First-principles data

Within HSE, a two-dimensional structure of MoVSeTe3 [C2/m] (2 ML) is found to have a calculated VBM–CBM gap of 0.00 eV.
A (10-10) slab of YNiIn [P-62m] (film 19.1 angstroms in thickness) was studied in HSE, where its calculated VBM–CBM gap equals 0.00 eV.
Within HISS, the (10-10) surface of hexagonal CsVCl3 [P63/mmc] (12.4 Å film) (remark: not the ground state) is found to have a calculated VBM–CBM gap of 4.41 eV.
Within HSE, a (101) slab of Th2Ge [I4/mcm] (film 9.3 angstroms in thickness) is found to have a calculated VBM–CBM gap of 0.00 eV.